First-principles data

| Crystal | Theory | Remark | Energy change on segregation from the lowest-energy site in bulk Cu (negative if energetically favourable) [eV] |
|---|---|---|---|
| As migration along the Σ9 (221)[11̄0] symmetrical tilt grain boundary in fcc Cu | DFT-r2SCAN | this method missed its lab check | -0.46 |